## LaLuTa2O8 in P2, Hf dopant on a Ta site (Hf_Ta) (site 2 of 2), 1 out of 4
BLYP results
theoretical maximum gap around the Fermi energy: 3.826 eV
theoretical energy of the lowest unoccupied state relative to the highest occupied state: 0.000 eV

## HfSi2C3 in P3m1, Al substituting for Si (site 4 of 4), 6.25% Al
DFT-r2SCAN results
remark: doubtful: the moment doesn't fit the electron count, so bands are partly filled on this k-mesh
theoretical maximum gap around the Fermi energy: 1.005 eV
theoretical energy of the lowest unoccupied state relative to the highest occupied state: 0.000 eV

## hexagonal ZnSe, Cr dopant on a Zn site (Cr_Zn), 1 out of 18
DFT-r2SCAN results
theoretical maximum gap around the Fermi energy: 0.855 eV
theoretical energy of the lowest unoccupied state relative to the highest occupied state: 0.000 eV
expt.: undoped ZnSe (wurtzite, P63mc): band gap 2.83 eV

## alpha-PbO2-type MgF2, Bi dopant on a Mg site (Bi_Mg), 1 out of 8
DD-r2SCANH results
theoretical maximum gap around the Fermi energy: 5.372 eV
theoretical energy of the lowest unoccupied state relative to the highest occupied state: 5.041 eV
total spin magnetic moment of the cell: 1 Bohr magnetons
highest spin moment of any atom: 0.474 Bohr magnetons
expt.: undoped MgF2 (P42/mnm): band gap 12.0 eV

## ordered Cd0.5Hg0.5Te in P3_121, Li dopant on a Hg site (Li_Hg), 1 out of 9
DFT-r2SCAN results
theoretical maximum gap around the Fermi energy: 1.038 eV
theoretical energy of the lowest unoccupied state relative to the highest occupied state: 0.000 eV

## BaAl2Se2Te2 in Cccm, Br dopant on a Se site (Br_Se), 1 out of 8
r2SCAN+D3(BJ) results
theoretical maximum gap around the Fermi energy: 2.206 eV
theoretical energy of the lowest unoccupied state relative to the highest occupied state: 0.000 eV

## BaScCuSe3 in Cmcm, Bi dopant on a Se site (Bi_Se) (6-fold site), 1 out of 18
EV93 results
theoretical maximum gap around the Fermi energy: 0.549 eV
theoretical energy of the lowest unoccupied state relative to the highest occupied state: 0.000 eV

## ilmenite-type MgTiO3, Te dopant on a Ti site (Te_Ti), 1 out of 8
AM05 results
theoretical maximum gap around the Fermi energy: 1.832 eV
theoretical energy of the lowest unoccupied state relative to the highest occupied state: 1.832 eV
expt.: undoped MgTiO3 (R-3): band gap 3.7 eV (298 K)

## In2Sn3S7 in P2_1/m, neutral Sn vacancy (V_Sn) (site 2 of 3), 48-atom supercell
DFT-PBEsol results
remark: doubtful
theoretical maximum gap around the Fermi energy: 0.366 eV

## ordered SiS0.5Se1.5 in Cm, Sb dopant on a Si site (Sb_Si), with 12.5% antimony
r2SCAN+D3(BJ)-ATM results
theoretical maximum gap around the Fermi energy: 0.838 eV
theoretical energy of the lowest unoccupied state relative to the highest occupied state: 0.000 eV

## LiNbO3-type ZnGeO3 in R3c, B dopant on a Ge site (B_Ge), 1 out of 8
TM results
theoretical maximum gap around the Fermi energy: 1.912 eV
theoretical energy of the lowest unoccupied state relative to the highest occupied state: 0.000 eV

## PbCd5S6 in Pm
DFT-r2SCAN results
theoretical maximum gap around the Fermi energy: 1.679 eV
theoretical energy of the lowest unoccupied state relative to the highest occupied state: 1.679 eV